Calculated properties

Ca2FeAgN (P4/mmm) was studied in DFT-r2SCAN, where its principal component of the electric field gradient at the silver site equals -1.90 ×10²¹ V/m², its asymmetry parameter of the electric field gradient at Ag equals 0.00, its principal component of the electric field gradient at the nitrogen site equals -1.52 ×10²¹ V/m², its asymmetry parameter of the electric field gradient at N equals 0.00, its N quadrupolar coupling constant C$_Q$ (absolute value) equals 0.750 MHz and its highest zero-field quadrupole resonance frequency of the N nuclei equals 0.562 MHz. C$_7$H$_9$FO$_3$ (P2$_1$2$_1$2$_1$, No. 19) was studied in r2SCAN+rVV10 shifted to the HSE06 gap, where its absorption threshold for vertical transitions at α = 1 μm⁻¹ equals 4.78 eV, its calculated blueshift of the absorption onset from the bandgap equals 0.16 eV, its absorption threshold for vertical transitions at α = 10 μm⁻¹ equals 4.84 eV, its direct contribution to the absorption coefficient at 589 nm equals 0.00 per μm and its limiting efficiency of a 0.5-micrometre-thick solar cell based on the direct absorption spectrum equals 0.0 %.